DFT results

1. hexagonal lanthanum oxide, substitutional hafnium impurity at the lanthanum site next to a substitutional nitrogen impurity at the oxygen site: HSE06 (remark: the host may rearrange around Hf_La–N_O(+6); Hf_La–N_O(+6) may not be converged; the host may rearrange around N_O(+5); N_O(+5) may not be converged) binding energy E_b (Hf_La⁺¹ + N_O⁺⁵ -> (Hf_La-N_O)⁺⁶, positive if bound) 0.49 eV
2. ZB gallium arsenide, substitutional magnesium impurity at the gallium site next to a lithium interstitial: r²SCAN binding energy E_b (Mg_Ga⁻¹ + Liᵢ⁺¹ -> (Mg_Ga-Liᵢ)⁰, positive if bound) 0.35 eV
3. HfO2 (Pca21), Mg on Hf's site next to Ti on Hf's site: HSE06 (remark: the host may rearrange around Mg_Hf–Ti_Hf(+1); a lower state of Mg_Hf–Ti_Hf(+1) may be missing; the host may rearrange around Mg_Hf(+1); the host may rearrange around Ti_Hf(+2)) binding energy E_b (Fermi level at the host's own trapped hole's level, positive if bound) 0.60 eV
4. corundum (alumina), substitutional magnesium impurity at the aluminum site next to an oxygen monovacancy: r²SCAN binding energy E_b (Mg_Al⁻¹ + V_O⁺² -> (Mg_Al-V_O)⁺¹, positive if bound) 1.25 eV, binding energy E_b (Mg_Al⁻¹ + V_O⁺¹ -> (Mg_Al-V_O)⁰, positive if bound) 0.80 eV, binding energy E_b (Mg_Al⁻¹ + V_O⁰ -> (Mg_Al-V_O)⁻¹, positive if bound) 0.19 eV